Relaxed structures from a DFT study of Ga on Ge's site next to S on Ge's site in Ge (Fd-3m); at the measured lattice

They can include metastable forms, forms that only their symmetry keeps from distorting, and reference structures, such as a clean host or a free molecule. Many lattices were held, and may come from another functional. Learned potentials proposed many of the starting structures, and made any amorphous part.

A supercell with the defect (1 Ga, 214 Ge and 1 S atoms, charge +1), relaxed in r2SCAN:
216
Lattice="-16.9712 0.0001 0 -0.0001 16.9732 0 0 0 -16.9735" pbc="T T T"
Ge -16.255 0.716 -16.258
Ge -10.604 0.709 -16.266
Ge -4.951 0.712 -16.27
Ge -13.434 3.539 -16.266
Ge -7.782 3.533 -16.266
Ge -2.123 3.538 -16.261
Ge -4.956 6.348 -16.251
Ge -16.27 6.359 -16.27
Ge -10.611 6.362 -16.266
Ge -13.431 9.193 -16.27
Ge -7.795 9.188 -16.252
Ge -2.17 9.186 -16.269
Ge -10.605 12.022 -16.261
Ge -4.958 11.974 -16.269
Ge -16.258 12.055 -16.259
Ge -7.785 14.845 -16.27
Ge -13.426 14.86 -16.258
Ge -2.089 14.858 -16.259
Ge -12.017 2.126 -14.853
Ge -0.706 2.126 -14.852
Ge -9.195 4.949 -14.852
Ge -14.849 4.952 -14.852
Ge -12.021 7.777 -14.85
Ge -0.699 7.789 -14.863
Ge -14.856 10.593 -14.857
Ge -12.017 13.438 -14.852
Ge -6.354 13.445 -14.863
Ge -9.192 16.267 -14.852
Ge -3.551 16.26 -14.857
Ge -6.368 2.123 -14.85
Ge -3.542 4.94 -14.842
Ge -6.373 7.771 -14.848
Ge -9.203 10.602 -14.843
Ge -3.539 10.606 -14.827
Ge -0.705 13.439 -14.828
Ge -14.843 16.273 -14.847
Ge -13.431 0.712 -13.432
Ge -7.781 0.706 -13.436
Ge -2.117 0.697 -13.446
Ge -16.265 3.537 -13.435
Ge -10.608 3.536 -13.435
Ge -4.955 3.529 -13.427
Ge -13.436 6.363 -13.436
Ge -7.786 6.358 -13.429
Ge -2.133 6.373 -13.444
Ge -16.27 9.192 -13.428
Ge -10.615 9.189 -13.427
Ge -4.962 9.182 -13.427
Ge -13.446 12.027 -13.446
Ge -7.771 12.011 -13.444
Ge -2.123 12.021 -13.419
Ge -4.952 14.846 -13.428
Ge -16.256 14.86 -13.427
Ge -10.606 14.85 -13.435
Ge -14.848 2.126 -12.021
Ge -9.192 2.125 -12.022
Ge -3.533 2.115 -12.03
Ge -12.019 4.952 -12.022
Ge -6.365 4.951 -12.016
Ge -0.708 4.958 -12.032
Ge -14.847 7.776 -12.021
Ge -9.193 7.778 -12.016
Ge -3.539 7.778 -12.015
Ge -12.029 10.611 -12.03
Ge -6.366 10.605 -12.015
Ge -0.708 10.605 -12.009
Ge -14.848 13.438 -12.019
Ge -9.185 13.437 -12.032
Ge -3.54 13.437 -12.009
Ge -12.017 16.268 -12.021
Ge -6.368 16.269 -12.021
Ge -0.707 16.268 -12.019
Ge -16.264 0.708 -10.606
Ge -10.607 0.709 -10.608
Ge -4.953 0.715 -10.612
Ge -13.434 3.537 -10.608
Ge -7.782 3.537 -10.604
Ge -2.123 3.532 -10.611
Ge -16.267 6.362 -10.609
Ge -10.607 6.362 -10.604
Ge -4.954 6.363 -10.597
Ge -13.428 9.191 -10.612
Ge -7.781 9.19 -10.597
Ge -2.126 9.188 -10.598
Ge -16.262 12.022 -10.604
Ge -10.611 12.021 -10.611
Ge -4.956 12.018 -10.598
Ge -7.782 14.849 -10.609
Ge -13.435 14.851 -10.606
Ge -2.123 14.854 -10.604
Ge -12.017 2.126 -9.196
Ge -6.364 2.129 -9.194
Ge -0.706 2.116 -9.189
Ge -14.847 4.95 -9.198
Ge -9.189 4.955 -9.192
Ge -3.531 4.953 -9.192
Ge -12.015 7.78 -9.194
Ge -6.358 7.786 -9.181
Ge -0.706 7.775 -9.194
Ge -14.841 10.604 -9.203
Ge -9.191 10.613 -9.192
Ge -3.54 10.605 -9.187
Ge -12.027 13.438 -9.189
Ge -6.369 13.439 -9.194
Ge -0.712 13.432 -9.194
Ge -14.847 16.269 -9.195
Ge -9.193 16.269 -9.198
Ge -3.54 16.276 -9.203
Ge -13.434 0.709 -7.783
Ge -7.783 0.712 -7.783
Ge -2.129 0.698 -7.77
Ge -16.265 3.535 -7.783
Ge -10.605 3.539 -7.781
Ge -4.952 3.543 -7.777
Ge -13.431 6.361 -7.783
Ge -7.777 6.367 -7.773
Ge -2.125 6.37 -7.773
Ge -16.252 9.19 -7.793
Ge -10.601 9.192 -7.777
Ge -4.947 9.197 -7.761
Ge -13.445 12.015 -7.77
Ge -7.774 12.019 -7.773
Ge -2.125 12.019 -7.777
Ge -16.269 14.847 -7.784
Ge -10.609 14.851 -7.783
Ge -4.954 14.863 -7.793
Ge -14.844 2.126 -6.372
Ge -9.19 2.13 -6.368
Ge -3.536 2.129 -6.366
Ge -12.014 4.953 -6.368
Ge -6.357 4.963 -6.359
Ge -0.705 4.952 -6.372
Ge -14.847 7.773 -6.373
Ge -9.181 7.787 -6.358
Ge -3.52 7.795 -6.35
Ge -12.014 10.609 -6.366
Ge -0.708 10.584 -6.388
Ge -14.86 13.446 -6.356
Ge -9.192 13.44 -6.372
Ge -3.561 13.436 -6.387
Ge -12.017 16.272 -6.372
Ge -6.37 16.269 -6.374
Ge -0.699 16.256 -6.356
Ge -6.349 10.625 -6.35
Ge -16.266 0.716 -4.953
Ge -10.611 0.717 -4.954
Ge -4.96 0.714 -4.96
Ge -13.426 3.532 -4.954
Ge -7.778 3.543 -4.951
Ge -2.124 3.544 -4.954
Ge -16.251 6.348 -4.955
Ge -10.6 6.365 -4.951
Ge -13.429 9.184 -4.96
Ge -16.27 11.977 -4.956
Ge -10.599 12.02 -4.954
Ge -13.428 14.85 -4.953
Ge -2.168 14.845 -4.956
Ge -7.795 14.865 -4.955
Ge -4.947 6.381 -4.946
Ge -7.763 9.197 -4.946
Ge -2.095 9.205 -4.935
Ge -4.937 12.047 -4.933
Ge -0.705 7.756 -3.562
Ga -3.591 10.55 -3.585
Ge -6.387 13.439 -3.562
Ge -0.674 13.471 -3.559
Ge -14.851 16.266 -3.553
Ge -12.023 2.12 -3.536
Ge -6.363 2.129 -3.539
Ge -0.703 2.136 -3.542
Ge -14.837 4.944 -3.542
Ge -9.189 4.955 -3.534
Ge -3.538 4.959 -3.54
Ge -12.014 7.781 -3.539
Ge -6.349 7.794 -3.522
Ge -14.826 10.608 -3.538
Ge -9.185 10.607 -3.54
Ge -12.007 13.441 -3.542
Ge -9.199 16.278 -3.543
Ge -3.536 16.29 -3.538
Ge -16.27 9.189 -2.168
Ge -4.956 14.845 -2.167
Ge -13.442 0.702 -2.118
Ge -7.768 0.698 -2.129
Ge -2.121 0.726 -2.124
Ge -16.26 3.541 -2.122
Ge -10.608 3.535 -2.121
Ge -4.953 3.544 -2.124
Ge -13.444 6.376 -2.129
Ge -7.774 6.37 -2.122
Ge -2.124 6.366 -2.122
Ge -10.599 9.191 -2.124
Ge -4.941 9.203 -2.09
Ge -13.417 12.023 -2.124
Ge -7.778 12.021 -2.122
S -2.089 12.055 -2.095
Ge -16.255 14.861 -2.09
Ge -10.602 14.856 -2.122
Ge -14.846 2.128 -0.709
Ge -9.184 2.115 -0.711
Ge -3.538 2.135 -0.708
Ge -0.712 4.95 -0.713
Ge -12.028 4.959 -0.711
Ge -6.369 4.95 -0.707
Ge -14.863 7.79 -0.701
Ge -9.193 7.775 -0.707
Ge -3.561 7.755 -0.706
Ge -12.009 10.606 -0.708
Ge -6.388 10.583 -0.706
Ge -0.677 10.584 -0.673
Ge -14.825 13.439 -0.707
Ge -9.194 13.432 -0.713
Ge -3.56 13.468 -0.673
Ge -12.016 16.269 -0.709
Ge -6.354 16.253 -0.7
Ge -0.706 16.291 -0.707
